Calculated properties

hafnon (hafnium(IV) silicate), P_Si center, total magnetization (μB): 1 for q = 0, 0 for q = -1
functional: r2SCAN meta-GGA
remark: one charge is never the lowest (negative U); it has rearranged away from the named sites
offset ΔQ of the potential energy curve minima for charge states 0 and -1: 7.53 amu^½ Å
maximum atomic displacement between charge states 0 and -1: 0.97 Å

monoclinic hafnium(IV) oxide (P21/c, monoclinic), Ni_Hf center, total magnetization (μB): 2 for q = -2, 1 for q = -3
functional: DD-r²SCAN
offset ΔQ of the potential energy curve minima for charge states -2 and -3: 7.55 amu^½ Å
maximum atomic displacement between charge states -2 and -3: 0.89 Å

beta-gallium sesquioxide, Ni_Ga center, 6-fold O-coordinated Ga site, mean distance 2.00 Å, total magnetic moment 0 μB for q = +1 and 1 μB for q = 0
functional: HISS
offset ΔQ of the potential energy curve minima for charge states +1 and 0: 1.94 amu^½ Å
maximum atomic displacement between charge states +1 and 0: 0.20 Å

α-quartz silicon(IV) oxide, Os_Si center, μ_tot(q = 0) = 0 μB, μ_tot(q = -1) = 1 μB, q = -1 in a metastable atomic configuration
functional: HSE06 hybrid DFT
remark: the spin is unsure; a lower electronic state was found
offset ΔQ of the potential energy curve minima for charge states 0 and -1: 5.62 amu^½ Å
maximum atomic displacement between charge states 0 and -1: 0.52 Å

diamond-cubic Ge (Fd-3m), Cr on Ge's site, net spin 3 μB at charge -1 and 4 μB at charge -2
functional: HISS
remark: this level is far from its measurements
offset ΔQ of the potential energy curve minima for charge states -1 and -2: 2.91 amu^½ Å
maximum atomic displacement between charge states -1 and -2: 0.15 Å

wurtzite GaN (P63mc), Os on Ga's site, net spin 2 μB at charge +3 and 1 μB at charge +2
functional: HISS
offset ΔQ of the potential energy curve minima for charge states +3 and +2: 1.77 amu^½ Å
maximum atomic displacement between charge states +3 and +2: 0.08 Å

diamond cubic Si (Fd-3m), Mg on Si's site, net spin 2 μB at charge 0 and 1 μB at charge -1
functional: r2SCAN meta-GGA
remark: the spin is unsure
offset ΔQ of the potential energy curve minima for charge states 0 and -1: 1.14 amu^½ Å
maximum atomic displacement between charge states 0 and -1: 0.07 Å

an O vacancy near the interface of Al2O3 on 4H-SiC(0001), 4.3 Å into the amorphous Al2O3 from interface 2, the C face, (000-1), of 4H-SiC against Al2O3, at a site bonded to 3 Al
functional: HSE06 hybrid DFT
remark: one site in one model; not converged with the cell's size; a lower structure may be missing; this method missed its lab check; includes rebonding
total mass-weighted displacement, +2/0: 10.8 amu^½ Å

monoclinic zirconium(IV) oxide, S_O center, 3-fold Zr-coordinated O site, mean distance 2.09 Å, total magnetic moment 0 μB for q = 0 and 1 μB for q = -1
functional: HISS
offset ΔQ of the potential energy curve minima for charge states 0 and -1: 1.75 amu^½ Å
maximum atomic displacement between charge states 0 and -1: 0.18 Å

InGaZnO4 (P2/m), Zn on In's site, with its cations ordered, on the In site with 6 O neighbours at a mean 2.19 Å, net spin 2 μB at charge +1 and 1 μB at charge 0
functional: HSE06 hybrid DFT
offset ΔQ of the potential energy curve minima for charge states +1 and 0: 2.57 amu^½ Å
maximum atomic displacement between charge states +1 and 0: 0.11 Å

4H-carborundum, O_i center, μ_tot(q = -1) = 1 μB, μ_tot(q = -2) = 0 μB, q = -1 in a metastable atomic configuration
functional: HISS
remark: one charge is never the lowest (negative U)
offset ΔQ of the potential energy curve minima for charge states -1 and -2: 2.46 amu^½ Å
maximum atomic displacement between charge states -1 and -2: 0.34 Å

alpha-aluminum(III) oxide, S_O center, total magnetization (μB): 0 for q = +2, 1 for q = +1
functional: HISS
remark: one charge is never the lowest (negative U)
offset ΔQ of the potential energy curve minima for charge states +2 and +1: 4.03 amu^½ Å
maximum atomic displacement between charge states +2 and +1: 0.64 Å

β-trisilicon tetranitride, Sb_N center, N site with 3 Si ligands, mean bond length 1.74 Å, net spin moment 0 μB when the charge is +2 and 1 μB when it is +1, metastable geometry at charge +2
functional: DD-r²SCAN
remark: it has rearranged away from the named sites; one charge is never the lowest (negative U)
offset ΔQ of the potential energy curve minima for charge states +2 and +1: 2.68 amu^½ Å
maximum atomic displacement between charge states +2 and +1: 0.20 Å

zinc-blende InP (F-43m), Ga on P's site, net spin 3 μB at charge +1 and 2 μB at charge 0
functional: r2SCAN meta-GGA
remark: the same atoms are lower as another defect; the spin is unsure
offset ΔQ of the potential energy curve minima for charge states +1 and 0: 2.99 amu^½ Å
maximum atomic displacement between charge states +1 and 0: 0.11 Å

interstitial H in the Si3N4/Si(001) interface region, depth 7.2 Å in Si (interface 1), bonded to 2 Si in charge state +1 and to 1 Si in charge state -1
functional: HSE06 hybrid DFT
remark: one site in one model; this method missed its lab check; includes rebonding
total mass-weighted displacement, +1/-1: 4.5 amu^½ Å

bixbyite diindium trioxide (Ia-3, cubic), S_O center, total magnetization (μB): 1 for q = +1, 0 for q = 0
functional: DD-r²SCAN
remark: one charge is never the lowest (negative U)
offset ΔQ of the potential energy curve minima for charge states +1 and 0: 3.49 amu^½ Å
maximum atomic displacement between charge states +1 and 0: 0.34 Å

extra H atom at an interstitial site near the amorphous HfO2/amorphous InGaZn4O7 interface, 2.7 Å from interface 1 in a-HfO2, bonded to 1 O for q = +1 and to 1 Ga + 1 Zn for q = -1
functional: HSE06 hybrid DFT
remark: one site in one model; one charge is only metastable; its depth differs with its charge; this method missed its lab check; includes rebonding
total mass-weighted displacement, +1/-1: 14.3 amu^½ Å

sinoite (disilicon dinitride oxide), Va_Si center, μ_tot(q = -2) = 0 μB, μ_tot(q = -3) = 1 μB, q = -3 in a metastable atomic configuration
functional: HSE06 hybrid DFT
offset ΔQ of the potential energy curve minima for charge states -2 and -3: 4.15 amu^½ Å
maximum atomic displacement between charge states -2 and -3: 0.80 Å

extra H atom at an interstitial site near the amorphous Al2O3/amorphous InGaZnO4 interface, d = 1.7 Å from interface 2 into a-InGaZnO4, bonding: 1 O (q = +1), 1 In (q = -1)
functional: HSE06 hybrid DFT
remark: one site in one model; one charge is only metastable; the glass itself may hold the carrier; this method missed its lab check; includes rebonding
total mass-weighted displacement, +1/-1: 20.8 amu^½ Å

wurtzite aluminium nitride, Y_Al-Va_Al complex, μ_tot(q = -2) = 1 μB, μ_tot(q = -3) = 0 μB, q = -3 in a metastable atomic configuration
functional: HISS
offset ΔQ of the potential energy curve minima for charge states -2 and -3: 2.25 amu^½ Å
maximum atomic displacement between charge states -2 and -3: 0.32 Å

near-interface oxygen vacancy in a-Al2O3/a-SiO2, at a depth of 1.2 Å in amorphous Al2O3 from interface 1, 3-fold coordinated by Al
functional: HSE06 hybrid DFT
remark: one site in one model; a nearby site is lower; a lower state of another sort isn't counted; includes a wider rearrangement of the stack; a lower structure may be missing; this method missed its lab check; includes rebonding
total mass-weighted displacement, +2/0: 17.1 amu^½ Å